First-principles data

| compound | symmetry | system | measured | method | remark | result |
|---|---|---|---|---|---|---|
| LuMoN₃ | Ama2, no. 40 | - | - | DFT-HSE06 | - | theoretical band gap E_g 1.96 eV |
| Co₃Fe₃Pd₄ | P3m1, no. 156 | - | - | MACE-MPA-0 (machine-learned potential) | - | single-crystal elastic constant C44 35.62 GPa; Poisson's ratio from the Hill-averaged bulk and shear moduli 0.359; longitudinal wave speed c_L in a polycrystal 4.741 km/s; v_t (polycrystal) 2.224 km/s; Debye temperature Θ_D from the average sound velocity 314.2 K |
| C₆Hf₂Ta₇ | P1, no. 1 | - | - | PET-OMAD-S (machine-learned potential) | - | average volume per atom 12.9 Å³ per atom |
| NbAg2 | P6/mmm | - | - | DFT-r2SCAN | - | bulk modulus B_0 149 GPa |
| AlRh | P2₁3, no. 198 | - | - | PET-OMAD-S (machine-learned potential) | - | G_H 61.22 GPa; E_VRH 164.8 GPa; single-crystal elastic constant C11 269.6 GPa; single-crystal elastic constant C12 132.0 GPa; single-crystal elastic constant C44 56.62 GPa; Poisson's ratio from the Hill-averaged bulk and shear moduli 0.346 |
| C₄H₁₀O | P1, no. 1 | - | - | HSE06+D3(BJ) | doubtful: the cell isn't fully relaxed | effective mass of electrons 2.17 m_0 |
| CoPd2PtNi4 | P4/mmm | - | - | DFT-PBEsol | - | bulk modulus B_0 226 GPa |
| Au₇Ge | Fm3̄m, no. 225 | - | - | DFT-r2SCAN | - | theoretical band gap E_g 0.00 eV |
| C3H5N9 | P-1 | - | - | HSE06+D3(BJ) | - | theoretical band gap E_g 4.57 eV |
| Cu₃Mg₅ | Cmmm, no. 65 | - | - | MACE-MPA-0 (machine-learned potential) | - | lowest Γ-point phonon frequency excluding acoustic modes (imaginary reported as negative) 44.73 cm-1 |
| Mg₆S₂SeTe₃ | P3m1, no. 156 | - | - | DFT-PBEsol | - | average volume per atom 28.2 Å³ per atom |
| Au₂GaMn | Fm3̄m, no. 225 | - | - | DFT-r2SCAN | - | maximum site-projected spin moment 4.142 Bohr magnetons; G_H 11.59 GPa; E_VRH 33.69 GPa; Poisson's ratio from the Hill-averaged bulk and shear moduli 0.453 |
| β-SnS | Cmcm | +3% biaxial strain in the (001) plane | unstrained SnS (orthorhombic, Pnma): band gap 1.11 eV (single crystal, 77 K, indirect, optical absorption) | DFT-r2SCAN | - | theoretical band gap E_g 0.48 eV |
| Cd2HgSnTe4 | P1 | - | - | DFT (LDA) | - | average volume per atom 31.8 Å³ per atom |
| Au₉MnTi₂ | P4/mmm, no. 123 | - | - | PBEsol+DMFT | - | largest persistent d-electron local moment in the paramagnet 3.788 Bohr magnetons; largest equal-time local magnetic moment of any d shell 3.850 Bohr magnetons |
| Cr₂FeS₄ | Fd3̄m, no. 227 | uniaxially strained by +0.5% along [001] | - | DFT-PBEsol | - | theoretical band gap E_g 0.00 eV |